First-principles data

crystal, symmetry, functional, result, expt.
Ru7B3, "P63mc, No. 186", r²SCAN, crystal density 10.83 g/cm^3; E_hull (compound itself excluded from the hull) 73 meV per atom; E_coh per atom 6.39 eV per atom; density of states at the Fermi level 0.81 per eV per atom, density = 10.789 g/cm³ (X-ray)
LiNiNbO4, P4322, r²SCAN+U, crystal density 4.87 g/cm^3; E_hull (compound itself excluded from the hull) 45 meV per atom, -
PtNi3Ce4, "Pmm2, No. 25", r²SCAN, crystal density 8.91 g/cm^3; E_hull (compound itself excluded from the hull) 108 meV per atom; E_coh per atom 4.93 eV per atom; density of states at the Fermi level 2.06 per eV per atom, -
CuGdSb2, "P4/nmm, No. 129", r²SCAN, crystal density 8.33 g/cm^3; E_hull (compound itself excluded from the hull) -6 meV per atom; E_coh per atom 3.95 eV per atom; density of states at the Fermi level 0.31 per eV per atom, -
Ge2OsSi21O48, "P1, No. 1", r²SCAN, crystal density 3.05 g/cm^3; E_hull (compound itself excluded from the hull) 61 meV per atom; E_coh per atom 6.25 eV per atom, -
InTa3, "Fm-3m, No. 225", r²SCAN, crystal density 14.67 g/cm^3; E_hull (compound itself excluded from the hull) 164 meV per atom; E_coh per atom 6.41 eV per atom; density of states at the Fermi level 0.43 per eV per atom, -
Ga4Na2O7, "P-31m, No. 162", r²SCAN+rVV10, crystal density 4.95 g/cm^3; E_hull (compound itself excluded from the hull) 53 meV per atom; E_coh per atom 4.71 eV per atom, -
V15Nb16SbO80, "Cm, No. 8", r²SCAN, crystal density 3.27 g/cm^3; E_hull (compound itself excluded from the hull) 12 meV per atom; E_coh per atom 6.27 eV per atom, -
W2Ta3, "I4/mmm, No. 139", r²SCAN+rVV10, crystal density 17.89 g/cm^3; E_hull (compound itself excluded from the hull) 4 meV per atom; E_coh per atom 8.39 eV per atom; density of states at the Fermi level 0.85 per eV per atom, -
Zn6Au4Y, "P-6m2, No. 187", r²SCAN, crystal density 10.93 g/cm^3; E_hull (compound itself excluded from the hull) 15 meV per atom; E_coh per atom 2.79 eV per atom; density of states at the Fermi level 0.37 per eV per atom, -
CuTlTe, "P-6m2, No. 187", r²SCAN+rVV10, crystal density 8.01 g/cm^3; E_coh per atom 3.15 eV per atom; density of states at the Fermi level 0.16 per eV per atom, -
stannite-type SnHgCu2Te4, -, r²SCAN, crystal density 6.52 g/cm^3; E_hull (compound itself excluded from the hull) 0 meV per atom; density of states at the Fermi level 0.03 per eV per atom, "density = 6.81 g/cm³ (tetragonal, calculated from X-ray cell)"